Simulation summary

Compound, Case, Functional, Quadrupole coupling eQVzz/h of ²⁷Al [MHz], Net spin on the atom (in its Voronoi cell) [electrons]
wurtzite AlN, "Zr_Al-Be_Al, charge +1, spin 1/2, about C1 symmetry, nucleus: Al with 4 N at 1.87 to 1.90 Å, 1.89 Å from the atom with the most spin, the lower in isotropic coupling's size of 2 such", r2SCAN on HSE06 geometries, 4.89, -0.003
corundum (Al₂O₃), "Zn_Al-F_O, charge +1, spin 1/2, about C1 symmetry, nucleus: Al with 6 O at 1.85 to 1.95 Å, 1.95 Å from the atom with the most spin", DD-PBE0 on HSE06 geometries, 5.05, -0.005